Computed values

1. CsCdIBr2 (P4/mmm), temperature: 600, bands: hse06, doping: 21: Boltzmann transport with scattering in proportion to the density of states (r²SCAN's bands fitted to HSE06's, with spin-orbit coupling) Seebeck coefficient with 10²¹ holes per cm³ at 600 K, with scattering in proportion to the density of states 42 μV/K
2. K1 Sb1 Te2 (R-3m), temperature: 600, bands: hse06, doping: 21: Boltzmann transport with scattering in proportion to the density of states (r²SCAN's bands fitted to HSE06's, with spin-orbit coupling) Seebeck coefficient with 10²¹ holes per cm³ at 600 K, with scattering in proportion to the density of states 167 μV/K